Simulation summary

At the DFT-r2SCAN level, Mg-substituted SiGe (F-43m, Ge-site dopant fraction 6.25%, dopant concentration 1.5×10²¹ cm⁻³) (ordered alloy, periodic array of neutral dopants, at the undoped r2SCAN lattice, no spin-orbit coupling) (remark: not checked against measurements) shows a Fermi level depth below the valence band maximum (undoped host, rigid-band approximation, same hole concentration) of 0.673 eV and a N(E_F) of the undoped host with rigid bands at the same hole concentration of 7.8e+21 per eV per cm³.
At the TASK on r2SCAN geometries level, Be-substituted SiGe (F-43m, Ge-site dopant fraction 6.25%, dopant concentration 1.5×10²¹ cm⁻³) (ordered alloy, periodic array of neutral dopants, at the undoped r2SCAN lattice, no spin-orbit coupling) (remark: not checked against measurements) shows a Fermi level depth below the valence band maximum (undoped host, rigid-band approximation, same hole concentration) of 0.744 eV and a N(E_F) of the undoped host with rigid bands at the same hole concentration of 7e+21 per eV per cm³.
According to DFT-r2SCAN, B-substituted Si3Ge (P-4m2, 0.521% of Si atoms replaced, dopant density 1.9×10²⁰ cm⁻³) (ordered alloy, periodic array of neutral dopants, site beside 4 Si, at the undoped r2SCAN lattice, site symmetry -42m, no spin-orbit coupling) (remark: not checked against measurements; another form is close in energy, and other methods may prefer it) has a Fermi level depth below the valence band maximum (undoped host, rigid-band approximation, same hole concentration) of 0.124 eV and a N(E_F) of the undoped host with rigid bands at the same hole concentration of 2.6e+21 per eV per cm³.
According to DFT-r2SCAN, CdTe (F-43m) with Sb replacing 3.12% of the Te atoms (4.5×10²⁰ cm⁻³) (periodic array of neutral dopants, at the undoped r2SCAN+rVV10 lattice, no spin-orbit coupling) (remark: not checked against measurements) has a VBM position above E_F of 0.097 eV and an E_CBM − E_F of 1.220 eV.
At the TASK on r2SCAN geometries level, Ge (Fd-3m) with Cd on 1.56% of the Ge sites (6.8×10²⁰ cm⁻³) (periodic array of neutral dopants, at the undoped r2SCAN lattice, no spin-orbit coupling, conduction band edge taken at L) (remark: not checked against measurements) shows a Fermi level depth below the valence band maximum (undoped host, rigid-band approximation, same hole concentration) of 0.543 eV and a N(E_F) of the undoped host with rigid bands at the same hole concentration of 4.4e+21 per eV per cm³.
According to LAK on r2SCAN geometries, GaSb (F-43m) with Zn on 6.25% of the Ga sites (1.1×10²¹ cm⁻³) (periodic array of neutral dopants, at the undoped r2SCAN+rVV10 lattice, no spin-orbit coupling) (remark: not checked against measurements) has a Fermi level depth below the valence band maximum (undoped host, rigid-band approximation, same hole concentration) of 0.388 eV and a N(E_F) of the undoped host with rigid bands at the same hole concentration of 4.7e+21 per eV per cm³.
According to TASK on r2SCAN geometries, CdTe (F-43m) with P replacing 3.12% of the Te atoms (4.5×10²⁰ cm⁻³) (periodic array of neutral dopants, at the undoped r2SCAN+rVV10 lattice, no spin-orbit coupling) (remark: not checked against measurements) has a VBM position above E_F of 0.120 eV and an E_CBM − E_F of 2.070 eV.
At the DFT-r2SCAN level, BAs (F-43m) with C on 3.12% of the As sites (1.1×10²¹ cm⁻³) (periodic array of neutral dopants, at the undoped r2SCAN lattice, no spin-orbit coupling) (remark: not checked against measurements) shows a VBM position above E_F of 0.376 eV and an E_CBM − E_F of 1.740 eV.
According to HSE06 on r2SCAN+rVV10 geometries, hexagonal 2H-MoTe2 (P63/mmc) with Te sites 2.08% occupied by Sb (5.4×10²⁰ dopants/cm³) (bulk layered crystal, periodic array of neutral dopants, at the undoped r2SCAN+rVV10 lattice, no spin-orbit coupling) (remark: not checked against measurements) has a Fermi level depth below the valence band maximum (undoped host, rigid-band approximation, same hole concentration) of 0.141 eV and a N(E_F) of the undoped host with rigid bands at the same hole concentration of 7.5e+21 per eV per cm³.
According to TASK on r2SCAN geometries, BP (F-43m) with C replacing 1.56% of the P atoms (6.7×10²⁰ cm⁻³) (periodic array of neutral dopants, at the undoped r2SCAN lattice, no spin-orbit coupling) (remark: not checked against measurements) has a distance of E_F below the VB edge (undoped host, equal number of holes, jellium countercharge) of 0.260 eV.
According to HSE06 on r2SCAN geometries, cubic BN (F-43m) with Be at 3.12% of the B positions and a dopant density of 2.7 × 10²¹ /cm³ (periodic array of neutral dopants, at the undoped r2SCAN lattice, no spin-orbit coupling) (remark: not checked against measurements) has a VBM position above E_F of 0.314 eV and an E_CBM − E_F of 5.993 eV.
According to LAK on r2SCAN geometries, AlAs (F-43m) with Mg on 6.25% of the Al sites (1.4×10²¹ cm⁻³) (periodic array of neutral dopants, at the undoped r2SCAN lattice, no spin-orbit coupling) (remark: not checked against measurements) has a Fermi level depth below the valence band maximum (undoped host, rigid-band approximation, same hole concentration) of 0.231 eV and a N(E_F) of the undoped host with rigid bands at the same hole concentration of 8.9e+21 per eV per cm³.